Calculated properties

compound	space group	case	theory	remark	result
ErScWO6	P312	-	r²SCAN	4f levels left out	theoretical band-gap energy 2.84 eV
BaSrMg2Rh	Pmmn	-	r²SCAN	-	integrated solar absorptance A_sol of an optically flat surface 40 %; quasi-static Q_LSPR (−ε1/ε2) at 633 nm 0.52; reflectivity at 633 nm 56 %; daylight transmittance at a film thickness of 10 nm 44 %; variation of reflectance R with polarisation at 633 nm 13 points; average interband ε2 from 800 to 2500 nm 31.8
Mg2SbI	I-42d	-	r²SCAN+rVV10	-	mass density 3.47 g cm⁻³; decomposition energy (negative if stable) 149 meV/atom; cohesion energy 2.59 eV atom⁻¹
Pd3Sb	Cmcm	no spin	r²SCAN	-	theoretical band-gap energy 0.00 eV
Ti3RhH4	P4/mmm	-	r²SCAN	-	magnetic moment per atom 0.00 μB per atom
LiIn2SbSe2	I-4m2	-	r²SCAN+rVV10	-	m*_DOS,e 0.09 mₑ; m*e along the lightest axis 0.09 mₑ; maximum directional electron effective mass 0.11 mₑ; splitting between the lowest and next conduction bands at the conduction band minimum 2.33 eV; DOS effective mass md* for holes 1.53 mₑ; mh* along the lightest direction 0.36 mₑ
LiPdPtBe	F-43m	-	r²SCAN	-	E_form -0.63 eV atom⁻¹
Zr2InH2	I4/mmm	-	r²SCAN	-	volume 14.2 Å³/atom
CaBiO2Cl	P2_1/m	-	HSE	-	theoretical direct gap Eg^dir 4.58 eV
Pb2ThSi2O8	R-3m	-	r²SCAN+rVV10	without LO-TO splitting	ω_max(Γ) 956 cm-1
AlB2-type chromium diboride	-	-	r²SCAN	-	integrated solar absorptance A_sol of an optically flat surface 45 %; quasi-static Q_LSPR (−ε1/ε2) at 633 nm 0.00; reflectivity at 633 nm 55 %; variation of reflectance R with polarisation at 633 nm 12 points; ωp,mid/ωp,max (principal values) 0.76
Ti3CN2	P63/mmc	-	r²SCAN	-	magnetic moment per atom 0.00 μB per atom
RbSrBi	P4/nmm	-	r²SCAN+rVV10	-	volume 46.9 Å³/atom
LiYPd	P-62m	-	r²SCAN	-	theoretical band-gap energy 0.00 eV
Y2TaN3	C2/m	-	r²SCAN	-	magnetic moment per atom 0.00 μB per atom
Cs4Ag3AuI8	P1	-	r²SCAN+rVV10	-	mass density 5.27 g cm⁻³; cohesion energy 2.74 eV atom⁻¹